DFT results

At the B2GP-PLYP-D3(BJ)//ωB97X-D3(BJ) level, dissociative electron capture by gaseous CrO₂H₂ to give Cr(O)H₂⁻ and atomic oxygen (remark: not checked against measurements; the double hybrid and the other functionals disagree) shows an E_th (thermochemical, 0 K) of 4.38 eV.
According to PBE0-D3(BJ)//ωB97X-D3(BJ), the electron-induced ion-pair dissociation of gaseous InBr₃(C₂H₄) into C₂H₄⁺ and InBr₃⁻ (remark: not checked against measurements) has an E_th (thermochemical, 0 K) of 8.29 eV.